DFT results

compound	symmetry	system	method	remark	result
amorphous In-Ga-Zn oxide (In:Ga:Zn = 1:2:1)	-	O atom (bonded to 1 In, 1 Ga and 1 Zn; 2.38 Å from the defect) at an O vacancy holding two H (charge +2; as one H on metal and a hydroxyl; the missing O was bonded to 2 In, 1 Ga and 1 Zn; nearest metals Zn at 2.0 Å, In at 2.2 Å, In at 2.3 Å, Ga at 2.5 Å and In at 3.4 Å)	r²SCAN	not checked against measurements; a learned potential made the glass; without the cell's charged background, about 0.2 eV higher per unit of positive charge; with the core hole its sign may differ	O 1s binding energy shift without final-state effects, relative to the O average in the defect-free film 0.20 eV; O 1s binding energy shift in the initial-state approximation, relative to the same atom without the defect 0.18 eV
amorphous In-Ga-Zn oxide (In:Ga:Zn = 3:2:1)	-	O atom (neighbours Zn at 1.94 Å (which has 4 O), Zn at 1.95 Å (4 O), In at 2.15 Å (4 O), In at 2.46 Å (6 O); 2.62 Å from the defect) at an O vacancy holding one H (charge -1; as H on metal; the missing O was bonded to 1 In, 1 Ga and 1 Zn; nearest metals Zn at 1.9 Å, Ga at 1.9 Å, In at 2.2 Å, Ga at 3.2 Å and In at 3.7 Å)	LAK ΔSCF on r²SCAN geometries	not checked against measurements; a learned potential made the glass; metals trap two of the electrons, and in HSE06 such forms are almost never as stable as charge +1; without the cell's charged background, about 0.2 eV higher per unit of positive charge	O 1s XPS binding energy shift vs. the mean over O atoms in the defect-free film -0.90 eV
LiF(100)	-	reaction Li* + F* + NH3(g) → Li vacancy + Li(NH2)(g) + HF(g) at a top Li atom (originally bonded to 5 F), 1.18 nm² cell	r²SCAN+rVV10	this method missed its lab check on which materials etch	overall energy of reaction per atom etched 5.83 eV
Ti2AlN	P6_3/mmc	vacancy-assisted Na migration, substitutional on the Al site, paired with V_Al	optB86b-vdW on r²SCAN geometries	the same calculation in r2SCAN missed its lab check; diffusion in real samples may be far faster	activation energy of diffusion with equilibrium vacancies, referenced to bulk Al 3.88 eV
aluminum at the coincidence-lattice interface of copper (111) with the (0001) face of β-phase Si3N4	-	areal solute density 1/0.50 nm⁻², commensurate 9:1 surface cells, θ = 0°, ε(Si3N4) = -0.3%, -0.3%	r²SCAN	not checked against measurements; an idealized interface, with no sites tried inside the Si3N4; the fracture surfaces are metastable; may not be fully relaxed; the conductor would break within itself first; holds only for this coverage, as the guest rebuilds the face; includes a transfer of charge that parted faces wouldn't have	solute segregation energy to the free Si3N4 fracture surface relative to a substitutional site in bulk Cu (negative if bound) -1.51 eV
monoclinic As2Se3	P21/c	Ba on As's site, on the 4e site with 3 Se neighbours at a mean 2.42 Å	HSE06	-	nearest-neighbour distance dNN of Ba (neighbour: Se), charge +1 3.17 angstrom; distance of the Ba atom from the lattice site, charge +1 1.05 angstrom; nearest-neighbour distance dNN of Ba (neighbour: Se), charge -1 3.10 angstrom; distance of the Ba atom from the lattice site, charge -1 0.83 angstrom
hydroxylated α-Al2O3(1-102), with 4.1 terminal OH and 4.1 bridging OH per nm²	-	band of the O-H stretch of OH bonded to Al (4 modes per cell) at the reacting site before the step O-H* + HfCl4 → O-HfCl3* + HCl, 1.2 nm² cell	PBEsol	not checked against measurements	out-of-plane IR intensity per cell 65 km/mol
non-crystalline In2O3	-	reaction In-O + H2 → In-H + H-O of one molecule with one In-O bond, one 2.11 Å bond, chosen for its low-lying saddle point, between the attacked In (bonded to 5 O) and the leaving O (bonded to 4 In, at 105°, 109° and 121° to the bond)	PBE0-D3(BJ) on r²SCAN+rVV10 geometries	the same calculation in r2SCAN+rVV10 missed its lab check on reaction energies; a learned potential made the glass; other bonds change too; the search is unsure in glasses with a metal; reducing the cations instead may be far more favourable; the molecule falls apart with no barrier; the attacked bond doesn't fully break	net reaction energy E_rxn (reference: molecule in vacuum and empty glass matrix, negative values favorable) -0.40 eV
HfZrO4	Pc	Y dopant on a Zr site (Y_Zr), polar orthorhombic phase, Hf and Zr in alternate (001) planes, charge +1, spin 1, about C1 symmetry, nucleus: O with 2 Zr at 2.07 to 2.15 Å and 1 Hf at 2.16 Å, 2.58 Å from the atom with the most spin	r²SCAN on HSE06 geometries	a lower, rearranged state exists; the sign means little, as η is near 1	CQ(¹⁷O) 1.04 MHz
α-Ga2O3	-	B dopant on a Ga site (B_Ga), +4 charge state, B relaxed off-center, excluding scattering by free carriers, orientationally averaged	HSE06 (partly with r²SCAN force constants) + T-matrix and Boltzmann transport	the same calculation in r2SCAN missed its lab check on dopants that give free carriers; the defect's scattering is probably a little low; rough, as an atom is too loosely held to be harmonic	lattice thermal conductivity κL (300 K, 1e17 defects/cm³) 14.7 W m⁻¹ K⁻¹; lattice thermal conductivity at 300 K for a defect concentration of 1 × 10¹⁸ cm⁻³ 14.5 W m⁻¹ K⁻¹; kL (300 K, defect conc. 1e19 cm⁻³) 13.2 W m⁻¹ K⁻¹; lattice thermal conductivity at 300 K for a defect concentration of 1 × 10²⁰ cm⁻³ 8.47 W m⁻¹ K⁻¹; lattice thermal conductivity at 300 K for a defect concentration of 1 × 10²¹ cm⁻³ 3.22 W m⁻¹ K⁻¹
wurtzite ZnO	P6_3mc	Ce dopant on a Zn site (Ce_Zn), charge state +2, free-carrier scattering neglected, defect concentration 1 × 10²⁰ cm⁻³, directionally averaged	r²SCAN + T-matrix and Boltzmann transport	this method missed its lab check on dopants that give free carriers; the defect's scattering is probably a little low	decrease in the lattice contribution to the thermal conductivity at 300 K 53 %; 1/κ_defective − 1/κ_pristine at 300 K 24 m K/kW
Ni(CO)4* → Ni(CO)3* + CO* on Cl-precovered (5.2 nm⁻²) Ni/Si-terminated NiSi(111)	-	lateral cell area: 1.16 nm²	r²SCAN+rVV10//rev-vdW-DF2	the same calculation in rev-vdW-DF2 missed its lab check on clean surfaces' barriers; an adsorbed state may be short-lived; the barrier may be far too high, as the path may not begin at the reactant's lowest pose; the layer rearranges into a higher form than its reference, and a lower one may exist; the search may have missed a lower arrangement of the layer; the barrier may be far too high, as the top wasn't joined to the reactant; no saddle, as the path falls straight to the products	ΔE_max of the proposed path vs. adsorbed reactant 0.87 eV
In-Ga-Zn oxide (amorphous, 2:1:3 metal atomic ratio)	-	O atom (bonded to 2 In and 2 Zn; to 2 In and 1 Zn without the defect; 3.45 Å from the defect) at interstitial H (charge -1; as H on metal; nearest metals Ga at 1.6 Å, In at 2.1 Å, In at 2.9 Å, Zn at 3.4 Å and Ga at 3.7 Å)	r²SCAN	such values missed their lab check; a learned potential made the glass; usually not the lowest form at this charge; includes a lasting rearrangement of the glass; the sign means little, as η is near 1	¹⁷O quadrupolar coupling constant C_Q -2.71 MHz; electric field gradient asymmetry parameter 0.99
amorphous GaZnO_x (Ga/Zn = 1/1)	-	Ga atom (bonded to 4 O; 2.82 Å from the defect) at interstitial H (charge -1; as H on metal; nearest metals Zn at 1.7 Å, Ga at 1.8 Å, Zn at 2.6 Å, Ga at 2.7 Å and Zn at 2.7 Å)	r²SCAN	not checked against measurements; a learned potential made the glass; usually not the lowest form at this charge; without the cell's charged background, about 0.2 eV higher per unit of positive charge; with the core hole its sign may differ	Ga 1s binding energy shift without final-state effects, relative to the Ga average in the defect-free film -0.11 eV; Ga 1s binding energy shift in the initial-state approximation, relative to the same atom without the defect -0.17 eV
gas-phase ligand exchange Ir(acac)(cod) + TiCl4 → Ir(cod)Cl + Ti(acac)Cl3	-	acac: acetylacetonate, cod: 1,5-cyclooctadiene	PBE0-D3(BJ)//ωB97X-D3(BJ)	not checked against measurements	singlet TS enthalpy at 298 K with respect to the isolated reactants (step 1 of 2) -23.9 kJ/mol
interstitial H near the interface of SiO2 on Si0.5Ge0.5(001) strained to Si	-	d = 1.1 Å from interface 2 into a-SiO2, bonding: 2 Si (q = +1), 1 Si (q = -1)	HSE06	one site in one model; its rebonding leaves an atom further out short of a bond; its depth differs with its charge; this method missed its lab check	thermodynamic transition level ε(0/-1) relative to the valence band maximum of amorphous SiO2 4.88 eV; (0/-1) charge transition level below the CBM of amorphous SiO2 2.59 eV